At the r2SCAN level, half-Heusler TiIrAs in F-43m shows an elastic stiffness constant C$_{11}$ of 254 GPa, an elastic stiffness constant C$_{12}$ of 150 GPa and an elastic stiffness constant C$_{44}$ of 84.8 GPa.
According to r2SCAN, Sr$_2$Ge$_2$Si in C2/m has an unscreened plasma energy of the conduction electrons of 2.26 eV, a minimum Drude plasma frequency over polarization directions of 1.57 eV, a first (lowest) plasmon energy of 12.70 eV, an α$_s$ (opaque sample) of 55 %, a luminous transmittance of a 10 nm thick film of 35 % and a spectral width of the hyperbolic regime of 0.00 eV.
According to r2SCAN, the Mg-Rh-Ag-Zn compound Mg$_2$Rh$_2$AgZn$_5$ in P4/mbm has a CIELAB lightness of 81, an a* of 3, a CIELAB b* of 11 and a CIELAB chroma C* of 11.
According to HSE06, the Cs-Au compound Cs$_4$Au$_3$ in I$\bar{4}$3d has a computed band-gap energy of 0.00 eV.
According to r2SCAN, the W-Mo compound WMo$_5$ in C2/m has a R at λ = 450 nm of 60 %, a R at λ = 550 nm of 58 %, a R at λ = 633 nm of 59 % and a R at λ = 650 nm of 59 %.
At the r2SCAN level, CrMn in Pm-3m shows an unscreened plasma energy of the conduction electrons of 5.18 eV, a first (lowest) plasmon energy of 15.16 eV, an α$_s$ (opaque sample) of 52 %, a luminous transmittance of a 10 nm thick film of 38 % and a mean ε2 over 800–2500 nm (interband only, no Drude term) of 7.7.
At the r2SCAN level, Sr2Cd(BO3)2 in C2/m shows a cadmium 4d occupation number per atom of 9.9, an occupied Cd 4d band center relative to the valence band maximum of -6.54 eV, a boron 2p occupation number per atom of 1.0, an occupied B 2p band center relative to the valence band maximum of -4.22 eV, an oxygen 2p occupation number per atom of 5.1 and an occupied O 2p band center relative to the valence band maximum of -2.57 eV.
At the r2SCAN level, magnesium gold germanide (Mg$_5$Au$_4$Ge) in P4/mmm shows an average QTAIM atomic volume of Mg of 5.8 Å3, an average QTAIM atomic volume of Au of 29.7 Å3 and an average QTAIM atomic volume of Ge of 30.2 Å3.
According to r2SCAN, titanium tantalum platinum nitride (Ti$_2$TaPtN) in P4/mmm has an unscreened plasma energy of the conduction electrons of 3.67 eV, a minimum Drude plasma frequency over polarization directions of 3.57 eV, a first (lowest) plasmon energy of 11.07 eV, an α$_s$ (opaque sample) of 44 %, a luminous transmittance of a 10 nm thick film of 22 % and a spectral width of the hyperbolic regime of 0.00 eV.
According to r2SCAN+rVV10, Np$_2$RbSbS$_8$ in Cm has a width of the fully spin-polarized energy window below the VBM of 0.91 eV and an energy separation between the spin-up and spin-down conduction band minima of 1.00 eV.
At the r2SCAN level, HfNiCuSi2 in I-4m2 shows a K$_0$ of 177 GPa.
At the r2SCAN level, the Ba-Sr-Ga compound BaSr$_3$Ga in Pm$\bar{3}$m shows an average QTAIM atomic volume of Ba of 66.9 Å3, an average QTAIM atomic volume of Sr of 33.6 Å3 and an average QTAIM atomic volume of Ga of 91.5 Å3.